Calculated properties

Crystal; Method; Remark; Formation energy [eV per atom]; measured
corundum-type In2O3; DFT-r2SCAN; doubtful: it includes the strain energy of another functional's geometry; -1.82; formation enthalpy -925.92 kJ/mol (α, 298 K)